{"formula": "triclinic MgBeSi2AsP3", "sg": "P1, #1", "xc": "hybrid DFT (HSE06)", "calculated electronic band gap [eV]": 1.84}
{"formula": "(010) orthorhombic ordered ScSe0.8S0.2 surface", "sg": "Immm, #71", "case": "t_film = 10.7 Å", "xc": "hybrid DFT (HSE06)", "calculated electronic band gap [eV]": 0.00}
{"formula": "orthorhombic ordered TaSi1.5Ge0.5", "sg": "Amm2, #38", "xc": "PET-OMat-S (machine-learned potential)", "polycrystalline transverse sound velocity [km/s]": 3.451, "Debye temperature from elastic constants [K]": 459.3}
{"formula": "hexagonal Pt2Si3", "sg": "P63/mmc, #194", "xc": "MN15-L", "DOS near EF (about ±0.4 eV) [states/eV per atom]": 0.235}